| crystal | symmetry | functional | result |
|---|---|---|---|
| GdMgB₅O₁₀ | P2₁/c | DFT (r2SCAN) | size of the Mg NMR quadrupolar coupling CQ 8.14 MHz; position of the highest-frequency peak in the magnesium NQR spectrum 2.38 MHz |
| Zr2Pd3Si4 | Cmce | DFT (r2SCAN) | real part of the dielectric constant at a wavelength of 633 nm 4.4; optical dielectric constant (imaginary part, 633 nm) 19 |
| BaSrY₄Cu₂O₁₀ | Pmc2₁ | DFT (r2SCAN) | E_f -2.98 eV atom⁻¹ |
| MnSnF₄ | P1̄ | r2SCAN+U | stiffness coefficient c44 24.8 GPa; stiffness coefficient c55 32.5 GPa; stiffness coefficient c66 26.3 GPa; stiffness coefficient c14 -0.3 GPa; stiffness coefficient c15 10.6 GPa; stiffness coefficient c16 -5.3 GPa |